Crystal, Space group, Method, Remark, B/G ratio, P-wave velocity VP [km s⁻¹], Transverse acoustic velocity [km s⁻¹], Debye sound velocity vD [km s⁻¹], Debye temperature TD [K], Glass limit of κ_lat [W m⁻¹ K⁻¹], experimental value
Mg2HfTiRh4, P4/mmm, r2SCAN, "metallic, and in good metals electrons carry most of the heat", 2.08, 5.52, 2.99, 3.33, 401, 1.0, -
Y3CuGeSe7, P63, r2SCAN, -, 2.08, 4.01, 2.17, 2.42, 252, 0.57, -
La4PtAgAu2, R-3m, r2SCAN, "metallic, and in good metals electrons carry most of the heat", 5.78, 2.98, 1.12, 1.27, 127, 0.33, -
Tl2Sn2S3, C2/c, r²SCAN+rVV10, -, 2.18, 2.46, 1.31, 1.46, 145, 0.31, -
Pb3O2Br2, Pnma, r²SCAN+rVV10, -, 2.02, 2.46, 1.34, 1.50, 152, 0.33, -
Hg2Mo2O7, P-1, r2SCAN, -, 1.70, 3.39, 1.95, 2.16, 260, 0.66, -
monoclinic Cu2SiS3, Cc, r2SCAN, -, 2.24, 5.95, 3.14, 3.52, 404, 1.0, -
(C4H4N2)(C2I2F4), P-1, r²SCAN+rVV10, -, 2.03, 2.68, 1.46, 1.63, 201, 0.53, -
Pt4AgAu4, I4/mmm, r2SCAN, "metallic, and in good metals electrons carry most of the heat", 4.98, 3.59, 1.43, 1.62, 189, 0.56, -
LaYCo2O6, Pmc21, r²SCAN+U, -, 1.89, 7.13, 3.97, 4.42, 597, 1.7, -
GdS (gadolinium monosulfide), Fm-3m, r2SCAN, "metallic, and in good metals electrons carry most of the heat", 1.98, 4.69, 2.58, 2.87, 306, 0.70, "Debye temperature 325 K (NaCl structure, from elastic constants)"
Sr2MgRh4Bi3, P-4m2, r2SCAN, "metallic, and in good metals electrons carry most of the heat", 3.54, 3.65, 1.66, 1.87, 195, 0.48, -
YRu4P3, P4/mmm, r2SCAN, "metallic, and in good metals electrons carry most of the heat", 2.10, 6.13, 3.31, 3.69, 445, 1.2, -
inverse perovskite Sr3GeO, Pnma, r²SCAN+rVV10, -, 1.39, 4.67, 2.83, 3.13, 317, 0.67, -
Ta2CrMn3, R-3m, r2SCAN, "metallic, and in good metals electrons carry most of the heat", 1.35, 5.28, 3.22, 3.56, 441, 1.1, -
Sc4ZrIn3, I4/mmm, r2SCAN, "metallic, and in good metals electrons carry most of the heat", 2.16, 4.61, 2.47, 2.75, 290, 0.67, -
Tl5Se2Cl, P4/ncc, r²SCAN+rVV10, -, 2.06, 2.23, 1.21, 1.35, 130, 0.27, -
Ca6Sn2NF, Fm-3m, r2SCAN, -, 1.18, 5.44, 3.44, 3.78, 394, 0.84, -
K3La(PO4)2, P21/m, r2SCAN, -, 2.25, 4.96, 2.62, 2.93, 357, 0.95, -
La2Rh2Zn3, C2/m, r2SCAN, "metallic, and in good metals electrons carry most of the heat", 3.09, 4.01, 1.91, 2.14, 235, 0.59, -
SrAlP, Pnma, r2SCAN, "metallic, and in good metals electrons carry most of the heat", 1.43, 5.73, 3.45, 3.81, 390, 0.83, -
ZnInPS, R3m, r2SCAN, -, 2.13, 5.05, 2.72, 3.03, 318, 0.72, -
Fe5Co2, R-3m, r2SCAN, "metallic, and in good metals electrons carry most of the heat", 1.80, 6.46, 3.65, 4.06, 535, 1.5, -
Mg4NbPt5, P4/mmm, r2SCAN, "metallic, and in good metals electrons carry most of the heat", 2.08, 4.48, 2.43, 2.71, 323, 0.83, -